First-principles data

AlN, Pd substituting for Al (PdAl), charge -2, spin 1/2, about Cs symmetry, nucleus: N with 3 Al at 1.82 Å and 1 Pd at 2.15 Å, 2.15 Å from the atom with the most spin
functional: hybrid DFT (HSE06)
principal ¹⁴N hyperfine value (smallest in size): 8.24 MHz
principal ¹⁴N hyperfine value (middle in size): 8.30 MHz
principal ¹⁴N hyperfine value (largest in size): 24.5 MHz
core-polarization part of the isotropic ¹⁴N hyperfine coupling: -4.89 MHz